Calculated properties

We ran HSE06+D3(BJ) on AsSe (space group F-43m) (at 4.5 GPa) (remark: doubtful: it includes the strain energy of another functional's geometry) and found that its enthalpy relative to the Cmc21 structure is 659.5 meV/atom.